Computed values

## clean GaAs(110) surface with an adsorbed Mn_6 cluster, lowest-energy structure found, unreacted with the surface
HSE06+D3(BJ)//r²SCAN+rVV10 results
remark: the same calculation in r2SCAN+rVV10 missed its lab check; includes a change of depth between the clusters; a larger cell may hold a lower, longer shape; rests on an intact structure that is metastable against reacting with the surface; its magnetic state differs between methods; the flat form isn't level
energy to split into adsorbed clusters of 4 and 2 atoms: 0.69 eV